{"compound": "ordered Hf0.5Zr0.25Ti0.25N", "space_group": "Pmmm", "method": "MACE-MPA-0 (machine-learned potential)", "ΔHf [eV atom⁻¹]": -1.77}